DFT results

Ta at the Ti position (Ta_Ti) in ordered MgZr0.5Ti0.5O3 (space group P4mm) (sublattice concentration 1/4) was studied in DFT (r2SCAN), where its net spin moment of the cell equals 1 μB and its largest spin moment on one atom equals 0.249 μB.
Within vdW-DF-cx, WNbTaHfC4 (space group Cm) is found to have a formation energy of -0.6 eV/atom.
Within HSEsol, the NiPt3Fe4 (110) surface (space group P4/mmm) (5.6 Å thick layer) is found to have a net magnetic moment of 1.9 μB/atom.
Pb at the Sb position (Pb_Sb) in LaMg8Sb6 (space group R-3) (sublattice concentration 1/12) was studied in r²SCAN+SOC (remark: doubtful), where its density of states within about 0.4 eV of the Fermi level equals 0.183 states/eV per atom.